Within PET-OMat-S (machine-learned potential), V3PtB4 (space group Pmmm) is found to have a bulk modulus of 255 GPa.